DFT results

r2SCAN gives LuTi3H8 [Pm-3m] a ρ of 5.75 g/cc, an E_hull (compound itself excluded from the hull) of 38 meV per atom, a cohesive energy of 3.65 eV atom⁻¹ and a total density of states (TDOS) at EF of 0.41 per eV per atom.

HSE06 predicts that FrLaO2 [R3m, no. 160] has a mean atomic volume of 21.9 A^3/atom.